Computed values

| Crystal | System | Functional | Remark | Result |
|---|---|---|---|---|
| isolated neutral B–Na atom pair | in the lowest electronic state located | scalar-relativistic r2SCAN | - | ε_HOMO(R = 1.2 Å) -4.18 eV; ε_HOMO(R = 1.3 Å) -4.04 eV; ε_HOMO(R = 1.4 Å) -3.88 eV; ε_HOMO(R = 1.5 Å) -3.72 eV; ε_HOMO(R = 1.6 Å) -3.57 eV; ε_HOMO(R = 1.8 Å) -3.33 eV |
| one Sr atom on free-standing monolayer 1H-TaS2 with one S vacancy in the upper face | - | rev-vdW-DF2 | the same calculation in r2SCAN+rVV10 missed its lab check; a site away from the opening is lower | binding energy at the most stable site, relative to the free atom (positive = bound) 4.15 eV; ΔE at the most stable site vs. bulk Sr -2.57 eV; ΔE_min (ref. adatom on pristine sheet) 0.59 eV |
| gaseous Ta(NEt)H3 | name: (ethylimido)trihydridotantalum | ωB97M-V//ωB97X-D3(BJ) | - | E(cation, optimized) − E(cation, neutral geometry) -0.42 eV; E(anion//anion) − E(anion//neutral) -0.20 eV |
| Si(100)-(2×1) slab fully H-capped at the dimers, one H per dimer atom | etch step (*Ge)2(*SiH)SiF + HF(g) + H2O(g) → (*Ge)(*SiH)SiF2 + *GeH + H2O(g) (HF breaking the Si-Ge back bond, with H2O as the proton's relay; Ge in place of two of the site's Si neighbours), 1.18 nm^2 surface supercell | RPBE//r2SCAN+rVV10 | not checked against measurements | ΔE_co-ads of the two molecules prior to reaction (negative means binding) -0.04 eV; ΔE_r from isolated reactants to desorbed products -0.24 eV; energy of the adsorbed products relative to the separated reactants, before desorption -0.14 eV; E_des(product) -0.10 eV |